Calculated properties

Cs2SnCl2I2 in I4/mmm | PBEsol | hole mass (harmonic mean over directions): 0.222 m_e | shear modulus (Hill average): 6.18 GPa | Young's modulus (Hill average): 16.40 GPa | elastic constant C11: 39.60 GPa | elastic constant C12: 9.34 GPa
In3GaAl2AsP5 in Cm | SCAN+rVV10 | hole mass (harmonic mean over directions): 0.239 m_e
Na2LiSc6Nb3N12 in Fmm2 | PBEsol (remark: doubtful) | hole mass (harmonic mean over directions): 1.435 m_e
CsRbSr2Sb2 in P4mm | PBEsol | hole mass (harmonic mean over directions): 0.737 m_e | shear modulus (Hill average): 6.93 GPa | Young's modulus (Hill average): 18.20 GPa | energy of mixing from RbSrSb and CsSrSb in the P4/nmm structure: 1.524 meV/atom | Poisson's ratio (Hill average): 0.313 | longitudinal speed of sound in a polycrystal: 2.556 km/s